Calculated properties

| crystal | space group | theory | lowest optical phonon at the zone centre (negative if imaginary) [cm⁻¹] |
|---|---|---|---|
| CaLaFeTiO6 | F-43m, No. 216 | MACE-MPA-0 (machine-learned potential) | -212.3 |